Computed values

At the r2SCAN level, a (111)-oriented surface of TaN [Fm-3m, no. 225] (17.8 Å slab, cut between atomic planes 1.27 Å apart, with Ta outermost on one side and N on the other, reconstructed in a cell of 3.11 × 5.38 Å, on the side cut with N outermost, for the N atom 0.10 Å below the outermost atom) (remark: in r2SCAN the structure is unstable, or nearly so, even before it's strained; may depend on the slab's thickness; the slab may have begun to change phase, so it may depend on the thickness; the clean faces are a reconstruction, which may need heat to form; the slab has begun to turn into another phase) shows a Bader charge of -1.47 e and a shortest N-Ta distance of 1.973 Å.

According to r2SCAN, a (210)-oriented surface of MgO [Fm-3m, no. 225] (15.9 Å slab, with a stepped cut in a cell of 4.20 × 9.38 Å, for the Mg atom 0.95 Å below the outermost atom) has a Bader charge of 1.67 e and a shortest Mg-O distance of 2.019 Å.

According to r2SCAN, a (11-20)-oriented surface of MoP [P-6m2, no. 187] (WC-type structure, 16.2 Å slab, cut between atomic planes 1.62 Å apart, with Mo and P outermost on both sides, reconstructed in a cell of 3.18 × 11.21 Å, on one of the slab's two faces, for the P atom 0.44 Å below the outermost atom) (remark: r2SCAN probably overstates the clean faces' magnetism; may depend on the slab's thickness) has a Bader charge of -0.68 e, a shortest P-Mo distance (the lower of its 2 distinct values) of 2.428 Å and a shortest P-Mo distance (the higher of its 2 distinct values) of 2.429 Å.